Computed values

Ga4Zn3PtLa2 (P-4m2, no. 115), neutral vacancy on the Zn sublattice (5-fold site), 40 atoms per supercell, pure elements as reference
functional: r2SCAN
E_f: 1.24 eV

SnGe13 (P1), neutral Ge interstitial, 28-atom cell, Sn-rich
functional: HSE06
remark: doubtful: it includes the strain energy of another functional's geometry
E_f: 4.02 eV

Ca3Ni8In (R3m), neutral Ni vacancy (site 1 of 4), 36-atom cell, from the pure elements
functional: r2SCAN
E_f: 1.20 eV

Ba2CdTeO6 (R-3), neutral Cd-on-Ba antisite, 30-atom cell, from the pure elements
functional: PBEsol
E_f: 5.02 eV

MgZrRhIn (F-43m), neutral Mg-on-Rh antisite, 32-atom cell, from the pure elements
functional: PET-OMat-S (machine-learned potential)
E_f: 2.75 eV

Ni3Pt3Fe2 (F222, no. 22), neutral Ni antisite on the Pt site (next to 4 Fe, 4 Ni and 4 Pt), 32 atoms per supercell, pure elements as reference
functional: r2SCAN+rVV10
E_f: 0.32 eV

CsMnBiCl6 (P312), neutral Cs interstitial, 27-atom cell, from the pure elements
functional: SevenNet-l3i5 (machine-learned potential)
E_f: -1.99 eV

LaIr2Ga2 (P4/nmm), neutral Ir vacancy (4-fold site), 30-atom cell, from the pure elements
functional: PBEsol
E_f: 1.46 eV